Computed values

compound & space group & functional & phonon-limited resistivity at 300 K [μΩ cm] \\
\hline
Mg4RhPtSi2 & P-6m2 & r²SCAN & 8.0 \\
NdRhSi2 & Cmcm & r²SCAN & 32.0 \\